CsGdS2 (R-3m)
functional: r²SCAN+rVV10
bulk modulus K: 46 GPa

BaGaPaO5 (C2/c)
functional: DFT-r2SCAN
nearest-neighbour Ga–O distance: 1.86 angstrom
nearest-neighbour Pa–O distance: 2.13 angstrom
nearest-neighbour Ba–O distance: 2.60 angstrom

Nb(O2)F5 (Imm2)
functional: r²SCAN+rVV10
mean Nb Bader volume: 9.2 Å³
mean O Bader volume: 15.3 Å³
mean F Bader volume: 15.6 Å³

La2WO6 (C2/c)
functional: DFT-r2SCAN
E_form: -3.28 eV/atom
experimental value: La2WO6 (phase not stated): formation enthalpy -2807 kJ/mol

Ag3InF6 (R-3c)
functional: r²SCAN shifted to the HSE06 gap
n_∞: 1.62
ε_∞: 2.64
n(589 nm): 1.65
optical anisotropy Δn in the long-wavelength limit: 0.003
optical anisotropy Δn (589 nm): 0.008
V_d: 31

RhPt2 (Immm)
functional: DFT-r2SCAN
Im ε_inter at ħω = 3 eV: 14
Im ε_inter at ħω = 5 eV: 4.5

Ti4VGe3 (I4/mcm)
functional: DFT-r2SCAN
shear modulus G: 86.9 GPa
modulus of elasticity in tension: 217 GPa
Poisson's ratio ν: 0.25
density: 6.20 g/cm³
bulk modulus (K): 144 GPa
universal anisotropy: 0.42

Ca2NiVO6 (P21/m)
functional: r²SCAN+U
C44: 105 GPa
C55: 36.4 GPa
C66: 95.3 GPa
C15: 2.9 GPa
C25: -4.5 GPa
C35: 10.1 GPa